At the GGA-PBEsol level, rhombohedral K1 Li1 Na1 P1 [R3m] shows a formation enthalpy of -0.4 eV/atom.
At the GGA-PBEsol level, TaNbW6 [Cmmm] shows a formation enthalpy of -0.1 eV/atom.
According to SOGGA, orthorhombic Cd7 S4 Te3 [Imm2] has a formation enthalpy of -0.4 eV/atom.
According to r²SCAN+D3(BJ), monoclinic Ca1 Cl4 K2 [C2/m] has a formation enthalpy of -2.5 eV/atom.